Within WC, cesium dibromoiodide (R-3m, rhombohedral) is found to have a hole mass (harmonic mean over directions) of 1.585 m_e.